DFT results

compound	symmetry	case	theory	surface energy [J/m^2]
N$_{2}$RuZr	No. 166	(11$\bar{2}$0) surface, film thickness 8.3 Å	CHGNet 0.3.0 (machine-learned potential)	0.40